DFT results

r2SCAN+rVV10 predicts that the reaction SiMe2(NMe2)2 → SiMe2(NMe2)* + NMe2* (SiMe2(NMe2)2 = bis(dimethylamino)dimethylsilane) on bare Co(0001) (0.84 nm² cell) (remark: crowded by its periodic images) has a d_TS(Si–N) of the bond cleaved in the reaction of 2.09 Å and a lower bound on ν_imag of the transition state of 129 cm-1.